Calculated properties

Ga1 Pt2 Si1 (P21/m), neutral Ga_{i} defect, 32-atom cell by rev-vdW-DF2 -> N(E) within ~0.4 eV of EF 0.224 states/eV per atom
Cu3 O4 Ti1(010) slab (Cm), 5.9 Å film by DFT (r2SCAN) -> E_vac − E_CBM 5.6 eV
C3 N4 Ti4 V3 (R3m), Sn_{Ti} defect (site 1 of 4), 25% Sn by r2SCAN+SOC -> N(E) within ~0.4 eV of EF 0.447 states/eV per atom
La4PoTe3 (Pm-3m) by DFT (PBEsol) -> N(E) within ~0.4 eV of EF 0.677 states/eV per atom, maximum zone-centre vibrational frequency of the computational cell 150.4 1/cm, alloy formation enthalpy from the Fm-3m parent compounds LaPo and LaTe 6.102 meV/atom, arithmetic mean of the Voigt and Reuss shear moduli 22.06 GPa, Young's modulus E in the Hill approximation 59.05 GPa, isotropic Poisson ratio (VRH) 0.338
B2 C1 U1 (R-3m), P_{C} defect, 1 in 6 by DFT (PBEsol) -> unit-cell parameter a 6.563 Å, lattice constant c 10.67 Å, average of the 2 shortest interatomic distances from the doping site 1.849 Å, volume change per atom 3.464 %
Ag2 Ga2 Po1 Se3 (C2) by MGGAC -> calculated maximum gap around the Fermi energy 1.193 eV, calculated energy gap between occupied and unoccupied states 1.193 eV
Ni2 Pt1 Ti2(100) slab (P4/mbm), 6.7 Å film by DFT (r2SCAN) -> surface energy per unit area 2.4 J/m^2
Heusler Rh2NiSn(110) slab, 8.6 Å film by DFT (LDA) -> total magnetic moment per atom 0.2 Bohr magnetons per atom
antifluorite dimagnesium germanide(111) slab, 3.7 Å film by PBEsol+D3(BJ) -> calculated minimum direct band gap 0.717 eV [experiment: bulk Mg2Ge (antifluorite, Fm-3m): smallest direct gap = 1.64 eV (E0 transition at k = 0, tentative assignment, electroreflectance)]
Hf3 S5 Se1 (Cm) by r2SCAN+D3(BJ) -> formation energy from the elements -1.8 eV atom⁻¹
ordered Sr0.8Ca0.2Te(110) slab (I4/mmm), 6.6 Å film by r2SCAN+D4 -> E_vac − E_CBM 2.4 eV
orthorhombic PtSi (Pnma), (110) surface, 6.1 Å film by DFT (r2SCAN) -> N(E) within ~0.2 eV of EF 0.348 states/eV per atom